DFT results

| compound | symmetry | case | functional | result |
|---|---|---|---|---|
| InAl3BAs5 | R3m | - | B3LYP | calculated smallest direct gap 0.713 eV |
| Cd4Hf3SnO12 | P-1 | -1.5% strain applied along the [001] axis | HSE06 | calculated smallest direct gap 3.778 eV; median energy of the optical transitions 9.790 eV |